trigonal Ta4SrBa4O15 [#164] was studied in PBEsol (remark: doubtful: the cell and its end members may not have kept one structure), where its ΔE_mix vs. P-3m1 Ba5Ta4O15 and P-3m1 Sr5Ta4O15 equals -0.047 meV/atom.